Simulation summary

Rb₂Fe₂Nb₄O₁₃ in C2/m, No. 12 by PBE+U → length of lattice vector a 16.82 Å, b 3.973 Å, c lattice constant 9.637 Å, β (conventional cell) 100.6 deg
SnSiO₄ in Cmmm, No. 65, -0.75% biaxial strain parallel to (001) by GGA-PBE → length of lattice vector a 6.280 Å, b 6.457 Å, c lattice constant 2.994 Å, mass per unit volume 5.765 g/cc, mean distance to the closest neighbouring atom 1.848 Å, shortest bond length from Sn to its first coordination sphere 2.036 Å